{"compound": "GdI", "space_group": "R-3m, #166", "method": "r2SCAN+rVV10", "n(Gd 5d) per atom summed over filled states": 2.1, "gadolinium 5d band centre (filled states only, Fermi level at zero) [eV]": -2.46, "n(Gd 4f) per atom summed over filled states": 7.0, "gadolinium 4f band centre (filled states only, Fermi level at zero) [eV]": -6.47, "n(I 5p) per atom summed over filled states": 5.2, "iodine 5p band centre (filled states only, Fermi level at zero) [eV]": -4.48}
{"compound": "Tl3Ca2SbO6", "space_group": "C2/m", "method": "r2SCAN meta-GGA", "n(Tl 6s) per atom summed over filled states": 1.7, "DOS-weighted average of E − E_VBM over occupied Tl 6s states [eV]": -3.82, "n(Tl 6p) per atom summed over filled states": 0.8, "DOS-weighted average of E − E_VBM over occupied Tl 6p states [eV]": -3.39, "n(Sb 5s) per atom summed over filled states": 0.7, "DOS-weighted average of E − E_VBM over occupied Sb 5s states [eV]": -7.53}
{"compound": "C6H6N2S", "space_group": "P2_1/c, #14", "method": "r2SCAN+rVV10", "n(S 3p) per atom summed over filled states": 4.4, "DOS-weighted average of E − E_VBM over occupied S 3p states [eV]": -1.28}
{"compound": "Rb2W2O7 (rubidium ditungstate)", "space_group": "P2_1/c, #14", "method": "r2SCAN meta-GGA", "n(Rb 4p) per atom summed over filled states": 6.0, "DOS-weighted average of E − E_VBM over occupied Rb 4p states [eV]": -8.77, "n(W 5d) per atom summed over filled states": 3.1, "DOS-weighted average of E − E_VBM over occupied W 5d states [eV]": -4.09, "n(O 2p) per atom summed over filled states": 4.9, "DOS-weighted average of E − E_VBM over occupied O 2p states [eV]": -2.35}
{"compound": "UCu4Ag", "space_group": "F-43m, #216", "method": "r2SCAN meta-GGA", "n(Ag 4d) per atom summed over filled states": 9.7, "silver 4d band centre (filled states only, Fermi level at zero) [eV]": -5.27}
{"compound": "TbDyCu2O2Se2", "space_group": "P4mm, #99", "method": "r2SCAN meta-GGA", "n(O 2p) per atom summed over filled states": 4.8, "DOS-weighted average of E − E_VBM over occupied O 2p states [eV]": -4.12, "n(Se 4p) per atom summed over filled states": 4.9, "DOS-weighted average of E − E_VBM over occupied Se 4p states [eV]": -3.69}
{"compound": "Rb3CeF6", "space_group": "P2_1/c, #14", "method": "r2SCAN+U", "n(F 2p) per atom summed over filled states": 5.7, "DOS-weighted average of E − E_VBM over occupied F 2p states [eV]": -5.27}
{"compound": "PbBrCl (lead bromochloride)", "space_group": "R-3m, #166", "method": "r2SCAN+rVV10", "n(Pb 6s) per atom summed over filled states": 2.0, "DOS-weighted average of E − E_VBM over occupied Pb 6s states [eV]": -6.21, "n(Pb 6p) per atom summed over filled states": 1.3, "n(Br 4p) per atom summed over filled states": 5.4, "DOS-weighted average of E − E_VBM over occupied Br 4p states [eV]": -1.53, "n(Cl 3p) per atom summed over filled states": 5.5}
{"compound": "Mn(NH3)2F2", "space_group": "C2/m, #12", "method": "r2SCAN+U+rVV10", "n(Mn 3d) per atom summed over filled states": 5.2, "DOS-weighted average of E − E_VBM over occupied Mn 3d states [eV]": -2.46, "n(N 2p) per atom summed over filled states": 4.4, "DOS-weighted average of E − E_VBM over occupied N 2p states [eV]": -6.14, "n(H 1s) per atom summed over filled states": 0.4, "DOS-weighted average of E − E_VBM over occupied H 1s states [eV]": -7.70}
{"compound": "ZnMnTe2", "space_group": "R3m, #160", "method": "r2SCAN+rVV10", "n(Te 5p) per atom summed over filled states": 5.0, "DOS-weighted average of E − E_VBM over occupied Te 5p states [eV]": -2.39}
{"compound": "CaLa2Pt4Ga3", "space_group": "P-4m2, #115", "method": "r2SCAN meta-GGA", "n(Ga 4s) per atom summed over filled states": 1.3, "gallium 4s band centre (filled states only, Fermi level at zero) [eV]": -6.77, "n(Ga 4p) per atom summed over filled states": 2.3, "gallium 4p band centre (filled states only, Fermi level at zero) [eV]": -3.00}
{"compound": "CaLaPt10", "space_group": "Pmmm, #47", "method": "r2SCAN meta-GGA", "n(La 5d) per atom summed over filled states": 2.0, "lanthanum 5d band centre (filled states only, Fermi level at zero) [eV]": -3.38, "n(La 4f) per atom summed over filled states": 0.2, "lanthanum 4f band centre (filled states only, Fermi level at zero) [eV]": -2.18, "n(Pt 5d) per atom summed over filled states": 9.0, "platinum 5d band centre (filled states only, Fermi level at zero) [eV]": -3.31}